| compound | space group | functional | result |
|---|---|---|---|
| Hf14Li7N18 | C2/m, No. 12 | DFT (r2SCAN) | density 10.84 g/cm³; ΔE vs. competing phases 141 meV per atom; atomisation energy per atom 6.34 eV/atom; DOS at EF 0.24 per eV per atom |
| SnTi4Sb3 | P6_3/mmc, No. 194 | DFT (r2SCAN) | bulk modulus B 95 GPa |